| Formula | Case | Method | Remark | Result |
|---|---|---|---|---|
| ZrGe/3C-SiC(110) Schottky junction | - | r2SCAN with HSE06 band edges | this method failed its lab check | Schottky barrier height for electrons 0.50 eV; Schottky barrier height for holes 1.72 eV |
| Nb₀.₆Si₀.₄O₁.₉₇N₀.₂₂ on top of GaN | - | dielectric-dependent PBE0 | a learned potential made the glass | calculated insulator bandgap E_g 5.298 eV |
| C2/m CuAl(001) on I4/mcm Ni2B(101) | - | r2SCAN+rVV10 | - | work of separation 3.85 J/m2; shortest interatomic distance across the interface 2.20 angstrom; junction contact potential -0.97 eV |
| MgWO₄(1̄11) (wolframite type) covered by Ag(001) | - | r2SCAN+rVV10 with HSE06 band edges | - | Schottky barrier height for electrons 0.50 eV |
| amorphous Ca0.7Zr0.3O1.3 on 4H-SiC | - | r2SCAN with hybrid band edges | a learned potential made the glass | valence band offset (barrier for holes) 2.578 eV |
| Hf2Ga on AlGaN2(000-1) | - | DFT-r2SCAN | - | interfacial energy γ -2.32 J/m2 |
| In-for-Si substitution at the rough interface of SiO₂ with (001)-oriented Si | 1.69×10¹⁴ per cm² | DFT-r2SCAN | energies inside the insulator are largely the cost of charging the slab; an idealized interface; this method failed its lab check | interstitial energy in the SiO₂ interior with respect to the main interface site 1.05 eV |
| CuSe₂(010) [Pnnm] on top of Al₂O₃(011̄2) [R3̄c] | - | r2SCAN+rVV10 | this method failed a lab check: work of separation | work of separation 0.43 J/m2 |